* Zn₅Pt₅La₂ in Pmmm, neutral missing zinc atom (v(Zn)) (next to 4 Pt and 4 Zn), 24-atom supercell, elemental reference states: PET-OMat-S (machine-learned potential) defect formation enthalpy ΔHf 1.2 eV
* GaIn₆Sb₇ in P1, neutral gallium-on-antimony antisite (Ga(Sb)) (site 7 of 7), 28-atom supercell, elemental reference states: r2SCAN+rVV10 (remark: doubtful: it includes the strain energy of another functional's geometry) defect formation enthalpy ΔHf 1.5 eV
* Ag₂Pd₉Pt in P4/mmm, neutral silver-on-palladium antisite (Ag(Pd)) (site 2 of 4), 24-atom supercell, elemental reference states: r²SCAN defect formation enthalpy ΔHf -0.1 eV
* SnNi₄Sr₂Sb₃ in P4̄m2, neutral tin-on-nickel antisite (Sn(Ni)) (site 1 of 3), 30-atom supercell, elemental reference states: HSE (remark: doubtful: it includes the strain energy of another functional's geometry) defect formation enthalpy ΔHf 1.2 eV
* Sn₂CdBeAs₄ in I4̄2m, neutral missing beryllium atom (v(Be)), 32-atom supercell, elemental reference states: r²SCAN defect formation enthalpy ΔHf 2.2 eV
* Ga₃In₅As₈ in Pm, neutral missing arsenic atom (v(As)) (site 5 of 8), 32-atom supercell, elemental reference states: HSE (remark: doubtful: it includes the strain energy of another functional's geometry) defect formation enthalpy ΔHf 2.9 eV
* TaBa₂O₄ in I4/mmm, neutral missing tantalum atom (v(Ta)), 35-atom supercell, elemental reference states: r²SCAN (remark: doubtful: it includes the strain energy of another functional's geometry) defect formation enthalpy ΔHf -0.6 eV
* VHf₃C₂As₂ in P3m1, neutral missing arsenic atom (Va(As)) (next to 6 Hf), 32-atom supercell, elemental reference states: r2SCAN+SOC (remark: doubtful: it includes the strain energy of another functional's geometry) defect formation enthalpy ΔHf 2.5 eV
* Ni₂RhHf in P4/mmm, neutral missing hafnium atom (v(Hf)), 32-atom supercell, elemental reference states: MACE-MPA-0 (machine-learned potential) defect formation enthalpy ΔHf 4.7 eV
* Ni₂CoFe in P3̄m1, neutral iron-on-cobalt antisite (Fe(Co)), 36-atom supercell, elemental reference states: r²SCAN defect formation enthalpy ΔHf -0.2 eV
* Al₃FeTi₂ in P6₃/mmc, neutral missing aluminum atom (v(Al)), 36-atom supercell, elemental reference states: GGA-PBEsol defect formation enthalpy ΔHf 2.2 eV
* AlGa₇P₈ in Pm, neutral interstitial hydrogen atom (Hᵢ), 32-atom supercell, elemental reference states: r²SCAN defect formation enthalpy ΔHf 2.0 eV
* SnAuMg₄ in R3̄m, neutral interstitial oxygen atom (Oᵢ), 24-atom supercell, elemental reference states: rMS-RPBEl (remark: doubtful: it includes the strain energy of another functional's geometry) defect formation enthalpy ΔHf -2.4 eV
* Sc3Ir2NiSn3 in P31m, neutral Sn vacancy, 27-atom cell, from the pure elements: PET-OMat-S (machine-learned potential) defect formation enthalpy ΔHf 2.4 eV
* ilmenite-type cadmium metastannate, neutral tin-on-cadmium antisite (Sn(Cd)), 40-atom supercell, elemental reference states: HSE (remark: doubtful: it includes the strain energy of another functional's geometry) defect formation enthalpy ΔHf 1.1 eV
* Nb2WCrC2 in P4mm, neutral C interstitial, 24-atom cell, from the pure elements: LAK (remark: doubtful: it includes the strain energy of another functional's geometry) defect formation enthalpy ΔHf 1.7 eV
* Mg6IrBi2 in P31m, neutral Mg vacancy (8-fold site), 27-atom cell, from the pure elements: r²SCAN (remark: doubtful: it includes the strain energy of another functional's geometry) defect formation enthalpy ΔHf 1.2 eV
* Al₅Ni₃PtTi in P1, neutral missing nickel atom (v(Ni)) (next to 8 Al, 2 Ni and 2 Pt), 30-atom supercell, elemental reference states: r2SCAN+rVV10 (remark: doubtful: it includes the strain energy of another functional's geometry) defect formation enthalpy ΔHf 1.2 eV
* Rh₂MoW in I4/mmm, neutral molybdenum-on-tungsten antisite (Mo(W)), 32-atom supercell, elemental reference states: PET-OMAD-S (machine-learned potential) defect formation enthalpy ΔHf -0.1 eV
* GaCuHfSc in F4̄3m, neutral gallium-on-scandium antisite (Ga(Sc)), 32-atom supercell, elemental reference states: PET-OMat-S (machine-learned potential) defect formation enthalpy ΔHf 0.8 eV
* Y₅Sb₃ in P6₃/mcm, neutral missing antimony atom (v(Sb)), in the antimony-rich limit, using a cell of 32 atoms: HSE (remark: doubtful: it includes the strain energy of another functional's geometry) defect formation enthalpy ΔHf 4.5 eV
* TiSi5C6 in R3, neutral Si vacancy (site 1 of 3), 48-atom cell, from the pure elements: LDA (remark: doubtful: it includes the strain energy of another functional's geometry) defect formation enthalpy ΔHf 8.2 eV
* In6NPAs4 in Pm, neutral Cu interstitial, 24-atom cell, from the pure elements: r²SCAN defect formation enthalpy ΔHf 1.0 eV
* Sn₂AlY in P4/mmm, neutral aluminum-on-tin antisite (Al(Sn)), 32-atom supercell, elemental reference states: HSE (remark: doubtful: it includes the strain energy of another functional's geometry) defect formation enthalpy ΔHf 0.1 eV